First-principles data

| compound | symmetry | system | theory | result |
|---|---|---|---|---|
| Pd₆ScLa | P4/mmm | neutral La monovacancy, 32-atom cell | r2SCAN meta-GGA | average outward movement of the atoms coordinating the defect site -0.098 Å; maximum change in position of a host atom 0.180 Å |
| LaSe2 | P21/c | S substituting for Se (next to 1 Se), 1 in 16 | r2SCAN+D4 | substitution energy E_sub -0.17 eV |
| AlGaIn₂P₄ | Pm | neutral interstitial P, 32-atom cell, from the pure elements | r2SCAN+rVV10 | E_f 3.39 eV |
| MoVC2 | P-3m1 | (10-10) surface, 7.4 Å film | DFT-LDA | work function Φ 4.87 eV |
| Sr₆GeN₂ | C2/m | - | HSE06 hybrid DFT | calculated bandgap 0.00 eV |
| PbSn₂NiSr | Imm2 | - | GGA-PBEsol | volume 24.9 Å^3/atom |
| Bi₂PdLa | P4/nmm | - | GGA-PBEsol | ΔH_f -0.75 eV per atom |
| Pt₅SSe₈Te | P3m1 | - | r2SCAN+D3(BJ) | electronic density of states near the Fermi level (within about 0.4 eV) 0.249 states/eV per atom |